Relaxed structures from a DFT study of these cases:
- the reaction Y* + F* + Hhfac(g) → Y(hfac)* + HF(g) at the added Y atom (originally bonded to 6 F) on YF3(010) with one added YF3 unit
- the reaction Y(hfac)* + 2 F* → YF2(hfac)(g) at the added Y atom (originally bonded to 6 F) on YF3(010) with one added YF3 unit
- the reaction Y* + 3 F* → YF3(g) at the added Y atom (originally bonded to 6 F) on YF3(010) with one added YF3 unit
- the reaction Y* + 3 F* + Hhfac(g) → YF2(hfac)(g) + HF(g) at the added Y atom (originally bonded to 6 F) on YF3(010) with one added YF3 unit
- the etch reaction YF3(s) + Hhfac(g) → YF2(hfac)(g) + HF(g) of bulk YF3 (Pnma)
- the added Y atom (originally bonded to 6 F) carrying 1 hfac (the surface has 1 F fewer) on YF3(010) with one added YF3 unit

They can include metastable forms and reference structures, such as a clean host or a free molecule. Learned potentials proposed many of the starting structures, and made any amorphous part.

A slab (C5F116HO2Y37), relaxed in r2SCAN+rVV10 with the first 36 atoms held:
161
Lattice="13.0249 0 0 4.3416 12.7437 0 0 0 32.5" pbc="T T F"
F 1.567 1.014 6
F 5.909 1.014 6
F 10.25 1.014 6
F 4.946 4.2 6
F 9.287 4.2 6
F 13.629 4.2 6
F 5.909 7.386 6
F 10.25 7.386 6
F 14.592 7.386 6
F 4.946 10.572 6
F 9.287 10.572 6
F 13.629 10.572 6
F 3.89 0.137 7.216
F 8.231 0.137 7.216
F 12.573 0.137 7.216
F 2.623 3.323 7.216
F 6.965 3.323 7.216
F 11.306 3.323 7.216
F 3.889 6.509 7.216
F 8.231 6.509 7.216
F 12.573 6.509 7.216
F 6.965 9.695 7.216
F 11.306 9.695 7.216
F 15.648 9.695 7.216
Y 4.694 2.387 7.258
Y 9.035 2.386 7.258
Y 13.377 2.387 7.258
Y 6.161 5.572 7.258
Y 10.502 5.572 7.258
Y 14.844 5.572 7.258
Y 4.694 8.758 7.258
Y 9.035 8.758 7.258
Y 13.377 8.758 7.258
Y 6.161 11.944 7.258
Y 10.502 11.944 7.258
Y 14.844 11.944 7.258
F 1.614 1.054 8.561
F 5.966 1.062 8.576
F 10.301 1.058 8.571
F 4.898 4.249 8.573
F 9.239 4.238 8.584
F 13.576 4.243 8.572
F 5.966 7.424 8.577
F 10.301 7.43 8.572
F 14.64 7.424 8.57
F 4.894 10.615 8.567
F 9.237 10.615 8.571
F 13.574 10.617 8.569
F 8.168 2.146 9.416
F 12.503 2.137 9.389
F 3.81 2.156 9.369
F 2.699 5.325 9.391
F 7.038 5.321 9.412
F 11.376 5.333 9.388
F 3.816 8.503 9.377
F 8.172 8.512 9.401
F 12.503 8.515 9.385
F 7.038 11.697 9.381
F 11.374 11.706 9.4
F 15.72 11.698 9.381
Y 2.443 0.831 10.648
Y 6.815 0.844 10.701
Y 11.141 0.825 10.685
F 6.131 3.046 10.698
F 10.485 3.044 10.708
F 1.792 3.052 10.684
Y 4.075 4.04 10.684
Y 8.396 4.012 10.736
Y 12.723 4.016 10.682
F 4.724 6.23 10.69
F 9.052 6.239 10.713
F 13.403 6.227 10.688
Y 2.456 7.198 10.678
Y 6.813 7.195 10.708
Y 11.143 7.212 10.681
F 6.136 9.41 10.671
F 10.489 9.435 10.688
F 14.822 9.412 10.671
Y 4.053 10.374 10.667
Y 8.401 10.395 10.687
Y 12.738 10.393 10.681
F 4.722 12.595 10.684
F 9.069 12.608 10.686
F 13.403 12.604 10.677
F 3.836 2.121 11.887
F 8.138 2.144 12.039
F 12.526 2.117 11.969
F 2.709 5.324 11.988
F 7.015 5.313 12.016
F 11.352 5.341 11.965
F 3.822 8.49 11.959
F 8.154 8.544 11.991
F 12.523 8.51 11.966
F 7.038 11.706 11.967
F 11.398 11.721 11.999
F 15.725 11.672 11.955
F 10.305 1.023 12.786
F 1.704 1.094 12.796
F 9.216 4.242 12.848
F 13.537 4.257 12.785
F 5.958 7.424 12.817
F 14.663 7.429 12.797
F 10.318 7.481 12.785
F 4.908 10.583 12.767
F 9.267 10.64 12.807
F 13.582 10.613 12.787
F 5.943 1.046 12.851
F 4.9 4.174 12.893
F 12.674 0.092 14.043
Y 4.447 2.262 14.001
Y 13.351 2.375 14.1
F 2.528 3.34 14.065
F 11.32 3.33 14.119
Y 10.497 5.613 14.097
Y 14.808 5.58 14.105
F 12.586 6.522 14.137
F 8.246 6.581 14.112
Y 4.674 8.753 14.094
Y 9.039 8.788 14.12
Y 13.383 8.762 14.105
F 11.338 9.735 14.134
F 15.64 9.666 14.114
Y 6.144 11.926 14.092
Y 10.566 11.937 14.124
Y 14.9 11.909 14.091
F 3.917 0.055 14.178
F 8.28 0.103 14.216
Y 9.146 2.365 14.244
Y 6.194 5.601 14.223
F 3.909 6.406 14.236
F 6.988 9.751 14.17
F 7.002 3.337 14.349
F 1.626 1.038 15.331
F 10.556 0.96 15.3
F 4.896 10.578 15.336
F 13.612 4.194 15.363
F 9.406 4.288 15.409
F 10.284 7.44 15.352
F 14.6 7.393 15.366
F 5.885 7.505 15.366
F 9.363 10.598 15.395
F 13.668 10.555 15.366
F 5.828 1.186 15.452
F 4.794 3.827 15.495
F 8.317 1.99 16.262
F 6.835 5.141 16.279
Y 6.57 3.066 16.71
O 4.767 2.245 17.821
F 2.972 0.327 18.671
F 2.126 2.324 18.653
O 7.057 3.301 18.89
C 4.443 2.134 19.03
C 3.042 1.539 19.237
C 6.474 3.051 19.977
C 5.208 2.491 20.141
F 2.717 1.412 20.529
H 4.817 2.335 21.132
F 8.48 2.824 21.193
C 7.289 3.433 21.222
F 7.496 4.756 21.24
F 6.676 3.094 22.364

A slab (C5F116HO2Y37), relaxed in r2SCAN+rVV10 with the first 36 atoms held:
161
Lattice="13.0249 0 0 4.3416 12.7437 0 0 0 32.5" pbc="T T F"
F 1.567 1.014 6
F 5.909 1.014 6
F 10.25 1.014 6
F 4.946 4.2 6
F 9.287 4.2 6
F 13.629 4.2 6
F 5.909 7.386 6
F 10.25 7.386 6
F 14.592 7.386 6
F 4.946 10.572 6
F 9.287 10.572 6
F 13.629 10.572 6
F 3.89 0.137 7.216
F 8.231 0.137 7.216
F 12.573 0.137 7.216
F 2.623 3.323 7.216
F 6.965 3.323 7.216
F 11.306 3.323 7.216
F 3.889 6.509 7.216
F 8.231 6.509 7.216
F 12.573 6.509 7.216
F 6.965 9.695 7.216
F 11.306 9.695 7.216
F 15.648 9.695 7.216
Y 4.694 2.387 7.258
Y 9.035 2.386 7.258
Y 13.377 2.387 7.258
Y 6.161 5.572 7.258
Y 10.502 5.572 7.258
Y 14.844 5.572 7.258
Y 4.694 8.758 7.258
Y 9.035 8.758 7.258
Y 13.377 8.758 7.258
Y 6.161 11.944 7.258
Y 10.502 11.944 7.258
Y 14.844 11.944 7.258
F 1.614 1.055 8.565
F 5.965 1.066 8.576
F 10.296 1.058 8.573
F 4.897 4.245 8.575
F 9.24 4.234 8.585
F 13.577 4.243 8.569
F 5.966 7.425 8.573
F 10.3 7.43 8.57
F 14.643 7.424 8.57
F 4.888 10.617 8.566
F 9.235 10.617 8.57
F 13.572 10.62 8.566
F 3.814 2.149 9.386
F 8.169 2.145 9.429
F 12.495 2.137 9.387
F 2.702 5.322 9.391
F 7.042 5.32 9.406
F 11.377 5.331 9.38
F 3.823 8.502 9.377
F 8.172 8.514 9.393
F 12.504 8.515 9.378
F 7.031 11.696 9.386
F 11.374 11.715 9.399
F 15.714 11.703 9.386
Y 2.442 0.828 10.663
Y 11.131 0.832 10.697
Y 6.798 0.856 10.714
F 1.783 3.047 10.675
F 10.479 3.046 10.71
F 6.128 3.052 10.69
Y 4.067 4.018 10.699
Y 8.402 4.004 10.737
Y 12.727 4.013 10.674
F 4.728 6.222 10.703
F 9.05 6.232 10.706
F 13.402 6.225 10.684
Y 2.464 7.194 10.673
Y 6.817 7.204 10.682
Y 11.146 7.211 10.672
F 6.137 9.416 10.664
F 10.487 9.434 10.678
F 14.824 9.414 10.662
Y 4.047 10.382 10.667
Y 8.397 10.396 10.687
Y 12.737 10.395 10.67
F 4.718 12.597 10.689
F 9.057 12.608 10.682
F 13.399 12.613 10.693
F 3.785 2.124 11.943
F 11.347 5.326 11.949
F 12.524 2.12 11.968
F 2.697 5.311 11.979
F 7.009 5.32 11.998
F 3.821 8.502 11.953
F 8.154 8.536 11.983
F 12.519 8.511 11.952
F 7.035 11.704 11.982
F 11.389 11.719 11.979
F 15.717 11.684 11.961
F 8.107 2.161 12.072
F 1.678 1.082 12.812
F 5.887 1.054 12.835
F 10.309 1.063 12.81
F 13.534 4.248 12.781
F 14.66 7.44 12.778
F 5.968 7.452 12.795
F 10.307 7.465 12.764
F 4.904 10.585 12.774
F 9.253 10.624 12.8
F 13.578 10.612 12.776
F 4.913 4.132 12.889
F 9.201 4.239 12.873
F 12.644 0.088 14.066
Y 4.391 2.246 14.121
Y 13.338 2.375 14.103
F 11.305 3.314 14.132
F 2.528 3.376 14.105
Y 6.184 5.621 14.113
Y 10.53 5.605 14.077
Y 14.799 5.59 14.09
F 3.873 6.481 14.118
F 12.611 6.515 14.092
F 8.247 6.566 14.133
Y 4.656 8.751 14.089
Y 9.05 8.776 14.123
Y 13.385 8.764 14.091
F 11.342 9.714 14.099
F 15.634 9.678 14.113
Y 6.137 11.92 14.106
Y 10.59 11.916 14.084
Y 14.874 11.929 14.089
F 3.911 0.044 14.213
F 8.33 0.093 14.181
F 6.981 9.715 14.193
Y 9.131 2.386 14.32
F 7.041 3.446 14.474
F 1.589 1.029 15.33
F 6.111 1.038 15.315
F 10.372 7.437 15.305
F 10.511 0.965 15.352
F 13.577 4.21 15.35
F 4.974 4.278 15.423
F 9.451 4.341 15.444
F 5.822 7.408 15.364
F 14.595 7.396 15.362
F 4.899 10.56 15.35
F 9.386 10.577 15.384
F 13.649 10.553 15.36
F 8.257 2.13 16.372
F 4.268 2.174 16.356
Y 6.306 2.9 16.672
F 8.127 7.534 16.696
O 6.96 5.134 16.97
C 7.578 7.268 17.886
C 7.201 5.774 18.024
F 6.487 8.027 18.032
F 8.46 7.632 18.826
O 6.344 3.117 18.867
C 7.117 5.31 19.344
C 6.689 4.031 19.667
H 7.377 5.985 20.142
C 6.58 3.628 21.145
F 7.297 2.523 21.372
F 5.301 3.367 21.446
F 7.015 4.585 21.974
